{"compound": "wurtzite-structure AlN with 12.5% cation-site occupancy by germanium and 4.17% charge-compensating metal-site vacancies", "system": "unstressed, disorder represented by a single Al40Ge6N48 quasirandom cell", "method": "r2SCAN", "remark": "the same calculation in r2SCAN+rVV10 missed its lab check", "basal-plane high-frequency permittivity ε∞,11, 3 ∥ c": 4.33, "high-frequency relative permittivity ε∞ along c": 4.51}
{"compound": "a free-standing (001) film of 6 cation layers cut from polar orthorhombic (Pca21) Hf0.5Zr0.5O2", "system": "polar axis c, Hf and Zr in alternate planes, with 2 NH3 taken up on each face per 26 Å² cell, faces named by its polarization as cut", "method": "r2SCAN on r2SCAN+rVV10 geometries", "remark": "not checked against measurements; the film left that phase as it relaxed, and what it became depends on the search; sensitive to the arrangement of H", "vacuum level of the positively polarized surface relative to the negatively polarized surface [eV]": -1.18}
{"compound": "gas-phase ion-pair formation e⁻ + SiMe3(dmp) → SiMe3⁻ + dmp⁺ (rearranged) + e⁻", "system": "dmp: 3-dimethylaminopropyl", "method": "ωB97M-V//ωB97X-D3(BJ)", "remark": "not checked against measurements", "thermodynamic threshold energy at 0 K [eV]": 7.91}
{"compound": "CH3OH* dissociation to CH3O* + H* over ε-TaN(10-11) with N termination", "method": "r2SCAN+rVV10//rev-vdW-DF2", "remark": "the same calculation in rev-vdW-DF2 missed its lab check", "transition-state energy relative to the adsorbed reactant [eV]": 0.19, "transition-state energy referenced to the vapour-phase reactant [eV]": -1.47}
{"compound": "gas-phase reaction Al2Me6 → 2 AlMe3", "method": "r2SCAN-D4//PBE0-D3(BJ)", "dissociation enthalpy (T = 298 K) [kJ/mol]": 98.6}
{"compound": "amorphous mixed oxide of indium, gallium and zinc in the atomic proportions 10:1:1", "system": "O atom (bonded to 2 In and 1 Ga; 2.84 Å from the defect) at an O vacancy holding one H (charge +1; as H on metal; the missing O was bonded to 2 In, 1 Ga and 1 Zn; nearest metals In at 2.1 Å, Zn at 2.2 Å, In at 2.2 Å, Ga at 2.4 Å and In at 3.6 Å)", "method": "r2SCAN", "remark": "not checked against measurements; a learned potential made the glass; without the cell's charged background, about 0.2 eV higher per unit of positive charge; with the core hole its sign may differ", "initial-state ΔBE(O 1s) vs. the O mean in the defect-free film [eV]": 0.07, "initial-state O 1s core-level shift (CLS) from the same atom's binding energy in the pristine structure [eV]": 0.08}
{"compound": "CH2COH* dissociation to CH2CO* + H* at the (111) surface of iridium", "method": "harmonic transition-state theory on r2SCAN+rVV10//rev-vdW-DF2", "remark": "the same calculation in rev-vdW-DF2 missed its lab check on barriers", "lg(k_fwd/s⁻¹) at 200 °C": 7.5, "lg(k_fwd/s⁻¹) at 300 °C": 8.5, "lg(k_fwd/s⁻¹) at 400 °C": 9.1, "log10 of the reverse reaction rate per site in s⁻¹ at unit coverages and 300 °C": 6.1}
{"compound": "silicon-I", "system": "Re_i, charge -1, spin 1, about Td symmetry, nucleus: Re with 10 Si at 2.46 to 2.71 Å, part of the defect and with the most spin", "method": "PBEsol on HSE06 geometries", "remark": "sensitive to the k-mesh", "∫(ρ↑ − ρ↓) dV over the atom's Voronoi cell [electrons]": 0.297}
{"compound": "the reaction RuO(OH)* → RuO* + OH* on Ru(10-11)", "method": "harmonic transition-state theory on rev-vdW-DF2", "remark": "this method missed its lab check on barriers", "lg(k_fwd/s⁻¹) at 200 °C": 6.2, "lg(k_fwd/s⁻¹) at 300 °C": 7.4, "lg(k_fwd/s⁻¹) at 400 °C": 8.3, "log10 of the reverse reaction rate per site in s⁻¹ at unit coverages and 300 °C": 8.3}
{"compound": "N_O in low-density a-InGaZnO4 (4.75 g/cm³)", "system": "O site with bonds of 1.88 Å to Ga, 2.01 Å to Zn, and 2.26 and 2.45 Å to In before substitution", "method": "HSE06 (relaxed in HSE06)", "remark": "a learned potential made the glass; not checked against measurements, and a related check on crystals missed; one site in one model", "O vacancy filling energy relative to ½N2 (q = 0 empty, q = -1 filled, EF at the CBM, negative if exothermic) [eV]": -0.67, "O vacancy filling energy relative to ½N2 (q = +2 empty, q = -1 filled, EF at the CBM, negative if exothermic) [eV]": -0.85}
{"compound": "cristobalite-like GeSe2", "space_group": "I-42d", "system": "Mg on Ge's site, in the growth that favours it most, with chemical potentials relative to the elements of -3.02 eV for Mg and -0.9 eV for Ge", "method": "r2SCAN+rVV10 with HSE06 band edges", "remark": "not checked against measurements", "formation energy at the VBM for charge state 0 [eV]": 1.91, "formation energy at the VBM for charge state -2 [eV]": 3.74, "formation energy ΔEf with the Fermi level at the center of the bandgap [eV]": 1.37}
{"compound": "HfO2", "space_group": "Pca21", "system": "F on O's site, charge 0, spin 1/2, on the O site with 3 Hf at a mean 2.10 Å, about C1 symmetry, nucleus: Hf with 7 O at 2.06 to 2.25 Å, 3.16 Å from the atom with the most spin", "method": "DD-PBE0 on HSE06 geometries", "remark": "hardly checked against measurements for such a metal; this charge is never the stable one; the electron may be partly the host's own; the orbital term is left out, and may be large; the isotropic part lacks core polarization", "A_iso(¹⁷⁷Hf) [MHz]": -4.79, "axial part (A∥ − A_iso)/2 of the ¹⁷⁷Hf hyperfine tensor [MHz]": 8.26}
{"compound": "gas-phase reaction GaH2Et → GaH + C2H6", "method": "PBE0-D3(BJ)", "remark": "not checked against measurements", "Δ‡H at 298 K (one step) [kJ/mol]": 217.1, "entropy of activation at 298 K and 1 bar (one step) [J/(mol K)]": -10}
{"compound": "initially bare diamond(100), with symmetric dimers (2×1), after adsorbing 15.8 O per nm²", "system": "reaction O(g) → O(surface), 1.01 nm² cell", "method": "rev-vdW-DF2//r2SCAN+rVV10", "remark": "r2SCAN+rVV10 missed its lab check on metals; a rebuilt layer, which a real surface needn't reach; r2SCAN+rVV10's magnetism here may be an artefact", "mean reaction energy between zero coverage and this coverage [eV]": -6.01}
{"compound": "antipolar orthorhombic Hf0.5Zr0.5O2 (Pbca) with 6.25 cat.% Y, 6.25 cat.% Sc and charge-compensating oxygen vacancies (3.12% of O sites)", "system": "unstressed, disorder represented by a single Hf14Zr14Y2Sc2O62 quasirandom cell", "method": "r2SCAN+rVV10", "ECN(Y)": 6.7, "average bond length of Y [Å]": 2.281, "ECN(Hf)": 6.6, "average bond length of Hf [Å]": 2.126, "ECN(Zr)": 6.7, "average bond length of Zr [Å]": 2.142}
{"compound": "amorphous Ga-Zn oxide (Ga:Zn = 1:5)", "system": "Zn atom (neighbours O at 1.89, 1.89, 1.97 and 2.27 Å; nearest metal Zn at 2.52 Å; 2.69 Å from the defect) at an O vacancy (charge +1; the missing O was bonded to 1 Ga and 3 Zn; nearest metals Ga at 1.7 Å, Zn at 1.9 Å, Zn at 2.2 Å, Zn at 2.7 Å and Zn at 3.3 Å)", "method": "HSE06 on r2SCAN geometries", "remark": "a learned potential made the glass; the structure isn't a minimum in HSE06; this form is never the stable one in HSE06", "s-orbital spin population in the atom's PAW sphere [electrons]": -0.001, "p-orbital spin population in the atom's PAW sphere [electrons]": -0.001, "on-site d spin population (PAW sphere) [electrons]": 0.002}
{"compound": "Ba5Pb3", "space_group": "I4/mcm", "system": "at the r2SCAN equilibrium geometry", "method": "PBEsol + Boltzmann transport with a constant relaxation time", "remark": "the same calculation in r2SCAN missed its lab check on Hall coefficients for a constant mean free path; the structure isn't fully relaxed; so anisotropic that a polycrystal's value can lie far from the mean", "low-field Hall coefficient R0 for H ∥ a at T = 295 K [×10⁻¹⁰ m³/C]": -57.5, "ordinary part of the weak-field Hall coefficient at 295 K for H//c (RH < 0 if electron-like) [×10⁻¹⁰ m³/C]": 78.3, "orientation-averaged normal Hall coefficient at 295 K (low field, negative for n-type conduction) [×10⁻¹⁰ m³/C]": -12.3}
{"compound": "amorphous HfO2 on amorphous SiO2", "system": "Si atom (bonded to 4 O at 1.60 to 1.64 Å; 7.4 Å from the defect's centre; 1.5 Å into the amorphous SiO2 from the interface) at interstitial H (charge +1; 5.7 Å into the amorphous SiO2 from the interface) in a stack", "method": "HSE06", "remark": "one small model of the interface", "q_IAO(Si) in the ground state [e]": 1.82}
{"compound": "the gas-phase reaction Mg(NEt2)2 → MgH(NEt2) + EtN=CHMe", "method": "ωB97M(2)//PBE0-D3(BJ)", "remark": "not checked against measurements", "Δ‡H at 298 K (one step) [kJ/mol]": 128.7}
{"compound": "amorphous SiO2 with 4.1 Si-CH3 groups/nm²", "system": "C atom (in a molecule with no bond to the surface; bonded to 2 H, N and C; one of 4 alike) of intact adsorbed SiH2(NEt2)2, surface coverage 0.69 nm⁻²", "method": "PBEsol ΔSCF on r2SCAN+rVV10 geometries", "remark": "not checked against measurements; one small patch, and a learned potential made the glass", "core-level C 1s binding-energy shift (relative to C bonded to 2 H, N and C in gaseous SiH2(NEt2)2) [eV]": -1.17}
{"compound": "indium gallium oxide (amorphous, 1 In per 2 Ga)", "system": "O atom (bonded to 1 In and 2 Ga; 3.25 Å from the defect) at an O vacancy (charge +2; the missing O was bonded to 1 In and 2 Ga; nearest metals Ga at 1.7 Å, Ga at 1.9 Å, In at 2.2 Å, In at 3.2 Å and Ga at 3.5 Å)", "method": "LAK on r2SCAN geometries", "remark": "such values missed their lab check; a learned potential made the glass", "¹⁷O quadrupole coupling constant (C_Q) [MHz]": 5.85}
{"compound": "bare W(110) slab", "system": "reaction HfCl4 → HfCl3* + Cl* at a full inhibitor layer of bis(dimethylamino)dimethylsilane (bound by SiMe2(NMe2)2 → SiC4H12N* + C2H6N*; 1.3 per nm²), less one molecule per cell,, 10 Pa gas pressure, 1.48 nm² cell", "method": "transition-state theory on r2SCAN+rVV10", "remark": "not checked against measurements; the product can fall back, so it assumes a further step that takes 1 s; with estimated vibrations", "log10 of the net rate per site in s⁻¹ at 150 °C, ignoring competing reactions": -1.1, "log10 of the net rate per site in s⁻¹ at 250 °C, ignoring competing reactions": -0.8, "log10 of the net rate per site in s⁻¹ at 350 °C, ignoring competing reactions": -0.6}
{"compound": "the gas-phase reaction Ru(cod)(CO)3 → Ru(cod)(CO)2 + CO", "system": "cod: 1,5-cyclooctadiene", "method": "ωB97M-V//PBE0-D3(BJ)", "remark": "this method missed its lab check", "BDE at 298 K [kJ/mol]": 134.8, "free energy change ΔG for the reaction at 298 K, 1 bar [kJ/mol]": 90, "free energy change ΔG for the reaction at 500 K, 1 bar [kJ/mol]": 58, "free energy change ΔG for the reaction at 700 K, 1 bar [kJ/mol]": 27}
{"compound": "Al adatom on Al-terminated D023 Al3Zr(001)", "system": "bulk-truncated surface, most stable termination", "method": "r2SCAN", "remark": "not checked against measurements; this ideal face wouldn't be stable in equilibrium", "Vineyard attempt frequency ν* [THz]": 1.3, "magnitude of the imaginary barrier frequency [THz]": 0.5}
{"compound": "CsCl-type MgRh", "space_group": "Pm-3m", "method": "r2SCAN", "remark": "not checked against measurements", "Sharvin conductance per unit area through the (001) plane [×10¹⁵ S/m²]": 0.956, "Sharvin conductance per unit area through the (110) plane [×10¹⁵ S/m²]": 0.967, "Sharvin conductance per unit area through the (111) plane [×10¹⁵ S/m²]": 1.00, "⟨G/A⟩ in the ballistic limit, averaged over all plane normals [×10¹⁵ S/m²]": 0.971}
{"compound": "polar orthorhombic ZrO2 (space group Pca2_1) with 12.5% of the cations replaced by La and 6.25% of the anions replaced by F", "system": "zero stress, single Zr28La4O60F4 SQS, homogeneous polarization switching via the tetragonal phase", "method": "HSE06 on r2SCAN+rVV10 geometries", "remark": "not checked against measurements", "switching barrier Eb [meV per formula unit]": 45.1}
{"compound": "dissociative electron attachment to gas-phase MoCl(OH) yielding Mo(OH)⁻ + Cl", "method": "CCSD(T)//ωB97X-D3(BJ)", "remark": "not checked against measurements", "thermodynamic threshold energy at 0 K [eV]": 3.43}
{"compound": "B2 MgTl", "space_group": "Pm-3m", "system": "r2SCAN structure", "method": "r2SCAN + SOC + Boltzmann transport with a constant mean free path", "remark": "the same calculation in r2SCAN missed its lab check", "ordinary Hall coefficient R0 in the weak-field limit at 295 K (negative for electron-like carriers) [×10⁻¹⁰ m³/C]": -0.622}
{"compound": "I in place of one Al atom 2.2 Å below the Al/Rh-terminated RhAl(110) surface", "method": "r2SCAN+rVV10 on rescaled rev-vdW-DF2 geometries", "remark": "the same calculation in rev-vdW-DF2 missed its lab check on pure metals", "substitution energy of I for Al (I referenced to gas-phase HI minus ½ H2, Al to solid Al) [eV]": 5.77, "segregation energy relative to the equivalent site 4.3 Å below the surface (negative if this site is favored) [eV]": -1.11}
{"compound": "N(CH3)3(ads) on Al-terminated CuAl2(001), θ phase", "method": "detailed balance with unit sticking on rev-vdW-DF2", "remark": "this method missed its lab check on binding energies", "log10 of the desorption rate constant in s⁻¹ at 200 °C": 7.3, "log10 of the desorption rate constant in s⁻¹ at 300 °C": 8.9, "log10 of the desorption rate constant in s⁻¹ at 400 °C": 10.0}
{"compound": "nitrided GeO2/Ge(001)", "system": "O atom (bonded to 2 Ge at 1.74 to 1.75 Å with an angle of 132°; 5.0 Å into the amorphous GeO2 from the interface) in a stack", "method": "HSE06 ΔSCF", "remark": "atoms' shifts narrowly missed their lab check; one small model of the interface", "O 1s core-level shift with respect to the mean binding energy in the a-GeO2 interior [eV]": 0.03}
{"compound": "incoming F atom adsorbed on Mo(110) with 8.0 O per nm² already on the surface", "system": "in-plane cell area 1.12 nm²", "method": "rev-vdW-DF2", "remark": "this method missed its lab check on clean surfaces", "adsorption energy E_ads (negative = bound) [eV]": -5.04, "adsorption energy relative to that on the clean surface (positive = destabilized) [eV]": 0.14}